Computed values

crystal & space group & lab value & method & result \\
\hline
Y6Ag2N & P21/c & - & r2SCAN & mean Bader charge (Y) 1.36 e; mean Bader charge (Ag) -2.71 e; mean Bader charge (N) -2.08 e \\
Sr2PdAl7 & No. 115 & - & r2SCAN & elastic constant (C11) 103 GPa; elastic constant (C12) 33.4 GPa; elastic constant (C13) 49.2 GPa; elastic constant (C33) 113 GPa; elastic constant (C44) 30.3 GPa; elastic constant (C66) 34.3 GPa \\
MgAgZn & No. 74 & - & r2SCAN & interband ε2 (0.5 eV) 44; interband ε2 (0.75 eV) 42; interband ε2 (1 eV) 53; interband ε2 (1.25 eV) 49; interband ε2 (1.5 eV) 33; interband ε2 (2 eV) 16 \\
EuBS3O12 & No. 15 & - & r2SCAN & electrons per atom (filled shells, Eu 5d) 1.1; band centre from the valence band top (filled shells, Eu 5d) -4.64 eV; electrons per atom (filled shells, Eu 4f) 6.2; band centre from the valence band top (filled shells, Eu 4f) -1.08 eV; electrons per atom (filled shells, B 2p) 1.1; band centre from the valence band top (filled shells, B 2p) -7.87 eV \\
ZrNiZn11 & No. 12 & - & r2SCAN & unscreened plasma energy of free electrons 4.76 eV; least unscreened plasma energy over polarisations 4.18 eV; lowest plasmon 13.35 eV; sunlight absorbed by an opaque piece 38 %; daylight through a 10 nm film 22 %; width of hyperbolic range 0.00 eV \\
Ca3RhIn2 & C2/c & - & r2SCAN & colour CIELAB (L*) 78; colour CIELAB (a*) -2; colour CIELAB (b*) 3; colour CIELAB (C*) 3 \\
AgCuTiS3 & No. 11 & - & r2SCAN & formation energy -0.8 eV/atom \\
Rb2CuCl3F & No. 38 & - & r2SCAN+rVV10 shifted to the HSE06 gap & onset of direct absorption at 1 per μm 3.36 eV; computed onset above band gap 0.10 eV; onset of direct absorption at 10 per μm 3.36 eV; direct absorption at 589 nm 0.00 per μm; efficiency of an ideal solar cell 0.5 μm thick by direct absorption 0.6 % \\
C3H6LiO7P & P-1 & - & r2SCAN+rVV10 & computed band gap 3.7 eV \\
CuTa2O6 & No. 44 & CuTa2O6 (phase not stated): band gap 2.4 eV (approximate) & r2SCAN & computed band gap 1.4 eV \\
La6CoRu2Au & R3 & - & r2SCAN & bulk modulus 44 GPa \\
NiCu3 & No. 221 & - & r2SCAN & formation energy 0.0 eV/atom \\
NiAs-type TiSe & - & - & r2SCAN & net magnetic moment 0.0 μB/atom \\
GaRhF6 & No. 148 & - & r2SCAN & elastic constant (C11) 97.4 GPa; elastic constant (C12) 2.7 GPa; elastic constant (C13) 47.7 GPa; elastic constant (C33) 128 GPa; elastic constant (C44) 70.8 GPa; elastic constant (C14) -32.1 GPa \\
Cu6CoF12 & No. 2 & - & r2SCAN+U & elastic constant (C24) 5.4 GPa; elastic constant (C25) -1.2 GPa; elastic constant (C26) -10.5 GPa; elastic constant (C34) -9.5 GPa; elastic constant (C35) -1.0 GPa; elastic constant (C36) -9.2 GPa \\
BiGaTeO6 & P312 & - & r2SCAN & bulk modulus 151 GPa \\
PdCuGe & C2/m & - & r2SCAN & elastic constant (C46) -9.7 GPa \\
trigonal K2GeF6 & - & density 3.32 g/cm³ & r2SCAN & energy above hull 0.0 meV/atom; cohesive energy 4.21 eV/atom; density 3.50 g/cm³ \\
Ni24Pt5 & No. 217 & - & r2SCAN & states at Fermi level with spin-orbit coupling 1.24 per eV per atom; cohesive energy with spin-orbit coupling 4.65 eV/atom \\
MgZrO3 & No. 62 & - & r2SCAN+SOC & valence spin splitting 0.00 meV; valence spin splitting coefficient α 0.00 eV Å; conduction spin splitting 0.00 meV; conduction spin splitting coefficient α 0.00 eV Å \\
Y6Ni2Sb & Immm & - & r2SCAN & resistivity times mean free path along worst axis 42.2 ×10⁻¹⁶ Ω m² \\
CaNiAl2 & Cmcm & - & r2SCAN & permittivity at 633 nm (ε1) -1.7; permittivity at 633 nm (ε2) 12 \\
NaTl2MoF6 & Fm-3m & - & HSE06 & sizes of the largest moments within atomic spheres (Mo) 1.73 μB \\
La2Ru2Zn3 & No. 12 & - & r2SCAN & shear modulus 28.9 GPa; Young's modulus 78.1 GPa; Poisson ratio 0.35; density 7.98 g/cm³; hydrostatic bulk modulus 86.2 GPa; universal anisotropy index 3.9 \\